{"formula": "zinc-blende GaAs", "sg": "F-43m, no. 216", "case": "silicon substitutional on arsenic adjacent to an arsenic monovacancy, net charge +2 e", "xc": "r2SCAN", "remark": "such values missed their lab check; one k-point can split like atoms by about 0.3 eV", "As 3d XPS binding energy shift from the pristine host (initial-state approximation, one atom 6.0 Å away from the defect center) [eV]": 0.20, "As 3d XPS binding energy shift from the pristine host (initial-state approximation, one atom 6.1 Å away from the defect center) [eV]": 0.63}